First-principles data

AM05 predicts that TaTe₂ (tantalum ditelluride) (space group Pa-3) has a DOS within ~0.4 eV of E_F of 1.189 states/eV per atom.